Simulation summary

compound  space group  functional  density of states at the Fermi level [per eV per atom]
monoclinic Mn3AgO8  C2/m  r2SCAN+U  0.16